Computed values

Task: estimate the DFT (LDA) result for C2H7N3O2 (space group P-1) (at 3 GPa) (remark: doubtful).
Answer: reciprocal of the direction-averaged inverse hole effective mass 2.708 m_e

Task: estimate the TASK result for rhombohedral Mg2YSbO6 (space group No. 146) (+1.2% [0001]/[1-100] shear strain) (remark: doubtful).
Answer: reciprocal of the direction-averaged inverse hole effective mass 4.358 m_e

Task: estimate the HSE06+D3(BJ) result for orthorhombic C5H10CdN4O4S2 (space group No. 19) (P = 4 GPa) (remark: doubtful).
Answer: reciprocal of the direction-averaged inverse hole effective mass 3.713 m_e

Q: What does DFT-r2SCAN give for PbZn3SeTe3 (space group Amm2)?
A: The reciprocal of the direction-averaged inverse hole effective mass is 0.484 m_e.

Q: What does r2SCAN+D3(BJ) give for trigonal GeP2O6F2 (space group No. 147) (at the lattice parameters of TiP2O6F2) (remark: doubtful)?
A: The reciprocal of the direction-averaged inverse hole effective mass is 2.921 m_e.

Q: What does DFT-r2SCAN give for monoclinic Ag2GeS3 (space group No. 9) ((001) plane strained biaxially by +3%)?
A: The reciprocal of the direction-averaged inverse hole effective mass is 0.763 m_e, the strain energy per atom is 10.12 meV per atom and the average in-plane normal stress (+ tensile, − compressive) is 2.424 GPa.

Task: estimate the DFT-PBEsol result for trigonal ScCuP2Se6 (space group No. 163).
Answer: reciprocal of the direction-averaged inverse hole effective mass 1.103 m_e

Q: What does DFT-r2SCAN give for monoclinic KLiCd3O4 (space group No. 8)?
A: The reciprocal of the direction-averaged inverse hole effective mass is 0.938 m_e.

Q: What does DFT-r2SCAN give for Sr2Ca2SiGe (space group Imma) (-3% biaxial strain in the (001) plane)?
A: The reciprocal of the direction-averaged inverse hole effective mass is 0.311 m_e, the strain energy per atom is 10.20 meV per atom and the average in-plane normal stress (+ tensile, − compressive) is -1.777 GPa.

Task: estimate the DFT-PBEsol result for trigonal BeCd5Te6 (space group No. 156) (+2.4% equibiaxial strain in (11-20), other strain components zero).
Answer: reciprocal of the direction-averaged inverse hole effective mass 0.198 m_e, strain energy per atom 10.55 meV per atom and average in-plane normal stress (+ tensile, − compressive) 2.206 GPa

Task: estimate the rVV10 result for C19Cr2Fe3O19Sb2 (space group P-1) (remark: doubtful: the cell isn't fully relaxed).
Answer: reciprocal of the direction-averaged inverse hole effective mass 4.081 m_e

Task: estimate the TASK result for CsK2TlCl4 (space group P2/m) (+1.5% biaxial strain in the (010) plane) (remark: doubtful).
Answer: reciprocal of the direction-averaged inverse hole effective mass 2.523 m_e

Q: What does SCAN give for hexagonal scandium fluoride (ScF3) (space group No. 194) (at the lattice parameters of YF3)?
A: The reciprocal of the direction-averaged inverse hole effective mass is 2.747 m_e.

Task: estimate the r2SCAN+D3(BJ) result for monoclinic HfPt2SSe5 (space group No. 8).
Answer: reciprocal of the direction-averaged inverse hole effective mass 0.866 m_e

Q: What does DFT-r2SCAN give for hexagonal LiBa2CuAs2 (space group No. 187)?
A: The reciprocal of the direction-averaged inverse hole effective mass is 0.164 m_e.

Q: What does r2SCAN+rVV10 give for monoclinic CsK2Au3C6 (space group No. 12)?
A: The reciprocal of the direction-averaged inverse hole effective mass is 0.730 m_e.

Task: estimate the DFT-r2SCAN result for monoclinic La3AgO6 (space group No. 10).
Answer: reciprocal of the direction-averaged inverse hole effective mass 2.389 m_e, polycrystalline shear modulus in the Voigt-Reuss-Hill approximation 33.09 GPa, modulus of elasticity (Hill average) 91.00 GPa, ν_VRH 0.375 and speed of sound (longitudinal, polycrystalline) 4.983 km/s

Q: What does DFT-PBEsol give for a 2D sheet of Sn4Se3Te (remark: doubtful)?
A: The reciprocal of the direction-averaged inverse hole effective mass is 0.070 m_e.

Q: What does DFT-HSE06 give for tetragonal In4GeSb2Se (space group No. 121) (remark: doubtful: the gap is so narrow that the bands may be inverted)?
A: The reciprocal of the direction-averaged inverse hole effective mass is 0.045 m_e.

Task: estimate the DFT (LDA) result for hexagonal tungsten trioxide (space group No. 191) (remark: doubtful).
Answer: reciprocal of the direction-averaged inverse hole effective mass 1.743 m_e

Q: What does DFT-r2SCAN give for orthorhombic Mg2TaN3 (space group No. 64) (remark: doubtful)?
A: The reciprocal of the direction-averaged inverse hole effective mass is 1.278 m_e.

Q: What does rev-vdW-DF2 give for eriochalcite (H4CuO2Cl2) (P = 7.5 GPa) (remark: doubtful: the gap is so narrow that the bands may be inverted)?
A: The reciprocal of the direction-averaged inverse hole effective mass is 2.937 m_e.

Q: What does DFT-PBEsol give for monoclinic B2SbAs (space group No. 8) (+3% uniaxial strain parallel to [100])?
A: The reciprocal of the direction-averaged inverse hole effective mass is 0.290 m_e, the strain energy per atom is 10.24 meV per atom and the uniaxial stress (+ tensile, − compressive) is 6.901 GPa.

Q: What does DFT-PBEsol give for W3MoO12 (space group Pmm2) (+1% biaxial strain in the (010) plane, other dimensions held) (remark: doubtful)?
A: The reciprocal of the direction-averaged inverse hole effective mass is 1.662 m_e.

Q: What does DFT-PBEsol give for rhombohedral Ge5S2Se2Te (space group No. 160) (remark: doubtful: it relaxed to a cell whose proportions differ from the given one's by over 8%)?
A: The reciprocal of the direction-averaged inverse hole effective mass is 0.204 m_e.

Task: estimate the DFT-PBEsol result for orthorhombic MgCd5Te6 (space group No. 21).
Answer: reciprocal of the direction-averaged inverse hole effective mass 0.188 m_e

Q: What does rev-vdW-DF2 give for monoclinic PdSnSe3 (space group No. 12)?
A: The reciprocal of the direction-averaged inverse hole effective mass is 1.294 m_e.

Task: estimate the DFT-PBEsol result for 3R-silver indium oxide (remark: doubtful: the gap is so narrow that the bands may be inverted).
Answer: reciprocal of the direction-averaged inverse hole effective mass 1.088 m_e

Task: estimate the rVV10 result for triclinic C6H16B2Cl4N2 (space group No. 2) (remark: doubtful).
Answer: reciprocal of the direction-averaged inverse hole effective mass 3.121 m_e

Q: What does r2SCAN+rVV10 give for rhombohedral PbBi2S4 (space group No. 166)?
A: The reciprocal of the direction-averaged inverse hole effective mass is 0.661 m_e, the polycrystalline shear modulus in the Voigt-Reuss-Hill approximation is 23.25 GPa, the modulus of elasticity (Hill average) is 58.18 GPa, the elastic tensor component C11 is 94.64 GPa and the elastic tensor component C12 is 27.90 GPa.

Q: What does DFT-PBEsol give for half-Heusler TiPtGe (space group F-43m) (+0.75% uniaxial strain along [110])?
A: The reciprocal of the direction-averaged inverse hole effective mass is 0.656 m_e, the strain energy per atom is 0.549 meV per atom and the uniaxial stress (+ tensile, − compressive) is 1.366 GPa.

Task: estimate the BEEF-vdW result for monoclinic MgTiGe2O7 (space group No. 5).
Answer: reciprocal of the direction-averaged inverse hole effective mass 1.671 m_e